Simulation summary

the gas-phase dissociative ionization e⁻ + Si3H8 → SiH(SiH3)2⁺ + H + 2 e⁻ was studied in CCSD(T)//ωB97X-D3(BJ) (remark: not checked against measurements), where its thermodynamic threshold energy at 0 K equals 11.05 eV.
An O atom (bonded to 1 In and 2 Zn at 1.93 to 2.17 Å) in amorphous InGaZnO4 (cooled at 270 K/ps) (defect-free, quenched sample 4) was studied in r2SCAN with semicore states (remark: such values missed their lab check; a learned potential made the glass), where its electric quadrupole coupling constant C_Q of the O-17 nucleus equals -3.26 MHz.
Within ωB97M-V/SMD//B3LYP-D4 with 12 explicit outer waters, the aqueous equilibrium [Co(H2O)6]³⁺ + HO2⁻ ⇌ [Co(HO2)(H2O)5]²⁺ + H2O (ligand, in any protonation state: peroxide) (remark: this method missed its lab check; the method's mean absolute error on like measurements is 1.8 log units; a ligand is largely a radical, so the oxidation state is only formal) is found to have a log stability constant (log₁₀ K) at 25 °C of 17.9 and a standard molar Gibbs energy of reaction at 25 °C of -102.0 kJ mol⁻¹.
a 3-atom Ta cluster on hydroxylated α-Al2O3(0001), with 15.3 bridging OH per nm² (unreacted with the surface) was studied in PBEsol (remark: the same calculation in r2SCAN+rVV10 missed its lab check; rests on an intact structure that is metastable against reacting with the surface), where its energy of the heaped or upright form less the flat-lying form equals -0.35 eV.
Within dielectric-dependent range-separated hybrid r2SCAN, In substituting for W in free-standing monolayer 2H-WS₂ (remark: such values missed their lab check) is found to have a transition level ε(−1/−2) measured from the VBM of 2.67 eV, a transition level ε(−1/−2) measured down from the CBM of 0.26 eV and a vacuum-aligned ε(-1/-2) of -3.76 eV.
N replacing O, with added H, close to the interface of the a-SiO₂/a-InGaZnO₄ heterostructure, model no. 2 (d_int = 1.5 Å (in a-InGaZnO₄, from interface #1)) was studied in HSE06 (remark: one site in one model; an unsure charge correction; the passivant doesn't stay bonded at the defect; includes a wider rearrangement of the stack; its depth differs with its charge; not checked against measurements), where its Eb(H) at constant q = +3 (vs. free H atom, Eb > 0 means bound) equals 4.88 eV.
Within HSE06, interstitial Ag in α-quartz SiO2 in P3221 (net spin 1 μB at charge 0 and 0 μB at charge -1, in a metastable form at charge 0) (remark: one charge is never the lowest (negative U); such values missed their lab check) is found to have an energy released on relaxing charge state 0 from the equilibrium geometry of charge state -1 to its own of 1.09 eV, a mean number of phonons emitted (Huang–Rhys factor) on relaxing in charge state 0 from the charge -1 geometry of 26, a ħω_eff, charge state q = 0, along the 0/-1 configuration coordinate of 32 meV, an energy released on relaxing charge state -1 from the equilibrium geometry of charge state 0 to its own of 1.19 eV, a mean number of phonons emitted (Huang–Rhys factor) on relaxing in charge state -1 from the charge 0 geometry of 27 and a ħω_eff, charge state q = -1, along the 0/-1 configuration coordinate of 36 meV.
Within r2SCAN, the carbon-carbon pair (C_Si–C_Si) in beta-silicon nitride (defect charge -2, Cs point symmetry) (remark: further local modes may be missing) is found to have a C–N separation averaged over 3 neighbours of the defect's other carbon atom (84-site supercell, single-k-point sampling) of 1.477 Å, an average distance between one of the two defect C atoms and 3 neighboring N atoms (84-site supercell, single k-point) of 1.478 Å and a net μ_spin of 0 μ_B.
Within DD-RSH-CAM, a tungsten-on-indium substitution in ordered In₀.₁₂₅Al₀.₈₇₅N in Cm (alloy with an ordered atomic arrangement) is found to have a most positive stable charge state of 3 e and a lower limit of the stable charge states of -1 e.
the gas-phase reaction Mg(iBu)Cl → MgCl + iBu was studied in PBE0-D3(BJ), where its d(Mg-C) to the leaving ligand in the reactant equals 2.088 Å, its summed Wiberg-Mayer bond order to the departing ligand equals 0.56, its relaxed force constant of the dissociating bond equals 155 N/m, its net Bader charge on the leaving group in the reactant equals -0.72 e and its De (frozen fragment geometries) equals 277 kJ mol⁻¹.
Within r2SCAN, thin AlN layer, melted and quenched, on top of an fcc-Cu(111) surface (layer atom density 43 per nm², sample mean (N = 2), simulation cell area 89 Å²) (remark: a learned potential made the layer) is found to have a d(Cu–Al), mean over bonds between added atoms and substrate of 2.81 Å and a d(Cu–N), mean over bonds between added atoms and substrate of 2.21 Å.
interstitial H near the interface of amorphous HfO2 on amorphous InGaZn4O7 (5.8 Å into the amorphous HfO2 from interface 2, bonded to 1 O at charge +1, bonded to 2 Hf at charge -1) was studied in HISS (remark: one site in one model; one charge is only metastable; its depth differs with its charge; the same calculation in HSE06 missed its lab check), where its +1/0 trap level above the valence band edge of amorphous InGaZn₄O₇ equals 6.57 eV and its +1/-1 trap level above the valence band edge of amorphous InGaZn₄O₇ equals 4.61 eV.
Within ωB97X-D3(BJ), gaseous NiCl(NH2)⁺ (doublet, cation of: amidochloronickel) (remark: a ground state's spin is unsure) is found to have a distance between Ni and Cl of 2.028 Å, a distance between Ni and N of 1.930 Å and a bond angle ∠(Cl–Ni–N) of 172 °.
A Zn atom (bonded to 3 O at 1.93 to 2.00 Å; 0.2 Å into the amorphous InGaZn4O7 from the interface) in a stack of amorphous Al₂O₃ film on amorphous InGaZn₄O₇ was studied in PBEsol ΔSCF on HSE06 geometries (remark: atoms' shifts narrowly missed their lab check; one small model of the interface), where its core-level shift (CLS) of Zn 2p from its mean binding energy at interior sites of the amorphous InGaZn₄O₇ equals 1.14 eV, its initial-state component of the zinc 2p chemical shift from the mean peak position inside the amorphous InGaZn₄O₇ equals 0.87 eV and its final-state (relaxation) component of the Zn 2p chemical shift referenced to the mean peak position inside the amorphous InGaZn₄O₇ equals 0.27 eV.
The phosphorus interstitial in argutite (germania) was studied in DD-RSH-CAM (remark: a lower state may be missing; an unsure finite-size correction; the host's gap may be too wide; this method missed its lab check), where its transition level ε(+5/+3) measured from the VBM equals 3.29 eV and its transition level ε(+5/+3) measured down from the CBM equals 1.95 eV.
Within r2SCAN, layered hexagonal (held flat) GaN with Zn on 4.17% of the cation sites and O on 4.17% of the anion sites (stress-free, one quasi-random Ga46Zn2N46O2 cell) (remark: not checked against measurements) is found to have a total energy relative to the wurtzite structure of 468.0 meV per formula unit.
an isolated ZrO₂(111) slab of 5 cation planes built from the cubic P-43m phase (in-plane lattice relaxed, with areas as cut, bare, held to its symmetry) was studied in r2SCAN+rVV10 (remark: the same calculation in HSE06 missed its lab check; keeps its phase only while its symmetry is held; the k-mesh can miss a band edge), where its ionisation energy from the bulk band edge (face with the higher vacuum level) equals 7.77 eV and its ionization energy from the bulk VBM at the surface with the lower vacuum level equals 7.66 eV.
Within r2SCAN, Ca/W co-substituted Pca2₁ ZrO₂ (Ca on 6.25% of cation sites, W on 6.25% of cation sites) (fully relaxed (zero stress), one Zr₂₈Ca₂W₂O₆₄ SQS realization, single ferroelectric domain, Voigt axes 1 ∥ long lattice vector and 3 ∥ P counted from fluorite) (remark: not checked against measurements) is found to have a piezoelectric tensor component d33 of -2.4 pm/V, a piezoelectric tensor component d31 of -7.3 pm/V, a piezoelectric tensor component d32 of -2.9 pm/V, a piezoelectric tensor component d15 of -5.1 pm/V, a piezoelectric tensor component d24 of 9.3 pm/V and an effective piezoelectric coefficient d33,f of a clamped film along c of -5.07 pm/V.
the gas-phase reaction NiI2 → NiI + I was studied in r2SCAN-D4//PBE0-D3(BJ) (remark: spin-orbit coupling is treated only roughly), where its bond dissociation energy at 298 K (as an enthalpy) equals 284.7 kJ mol⁻¹.
Within r2SCAN+rVV10, rock salt-type AlN:Sc (45.8% of cations) (stress-free, Al₂₆Sc₂₂N₄₈ SQS supercell, one configuration) is found to have a V/N_cation of 19.49 Å^3.
NaCl-type GaN with Zr on 18.8% of cation sites, compensated by 6.25% cation-site vacancies (stress-free, Ga₃₆Zr₉N₄₈ SQS supercell, one configuration) was studied in r2SCAN+rVV10 (remark: not checked against measurements), where its unit-cell parameter a equals 4.321 Å.
Within HSE06 on r2SCAN geometries, an O atom (bonded to 2 In and 2 Zn; 2.87 Å from the defect) at an O vacancy (charge 0; the missing O was bonded to 2 In and 1 Zn; nearest metals Zn at 1.6 Å, In at 1.9 Å, In at 2.3 Å, Zn at 2.7 Å and Zn at 3.1 Å) in amorphous In-Zn oxide (In:Zn = 1:3) (remark: such values missed their lab check; a learned potential made the glass; it may ionize in a larger cell) is found to have an electric quadrupole coupling constant C_Q of the O-17 nucleus of -2.51 MHz.
A lanthanum-on-germanium substitution in zinc-blende Ge₀.₅Si₀.₅ in F-43m (ordered supercell, defect charge -1, La displaced from the lattice site, akin to a vacancy–interstitial complex, excluding scattering by free carriers) was studied in PBEsol (partly with r2SCAN force constants) + T-matrix and Boltzmann transport (remark: the same calculation in r2SCAN missed its lab check on dopants that give free carriers; rough, as it's largely extrapolated to long waves; from a small supercell, whose images affect the defect strongly; the real, disordered material conducts heat much less well; rough, as an atom is too loosely held to be harmonic), where its phonon thermal conductivity at 300 K and a defect density of 1 × 10²¹ cm⁻³ equals 5.82 W/(m·K).
Within LDA + Landauer transport, the (22-43)[1-100] symmetric tilt grain boundary of hcp Ti (remark: the same calculation in r2SCAN missed its lab check; its magnetic state is unsure) is found to have a RA_↑ of 4.97 fΩ m² and a specific resistance for spin-down electrons of 4.97 fΩ m².